Calculations on the (11-21) surface of Ti2P (P-62m) with RPBE (remark: on the second side of (11−21), with the saddle 0.70 eV below the gas) yield a dissociative adsorption barrier of gas-phase H2O (RPBE) of 0.00 eV.